First-principles data

r2SCAN predicts that one-dimensional long-period superstructure PdCu3 [P4/mmm, No. 123] has a DOS within ~0.4 eV of EF of 0.267 states/eV per atom.
LAK gives Si7Ge3Sn4 [R3m, No. 160] (at 1.5 GPa) (remark: doubtful) a DOS within ~0.4 eV of EF of 0.079 states/eV per atom.
rSCAN gives TiIr2NbO8 [Cmmm, No. 65] a DOS within ~0.4 eV of EF of 0.278 states/eV per atom.
PBEsol predicts that Sr2NiWO6 [P4/mbm, No. 127] (remark: doubtful: the average over energy may be far from the value at the Fermi level itself, and can even change the other way) has a DOS within ~0.4 eV of EF of 0.266 states/eV per atom.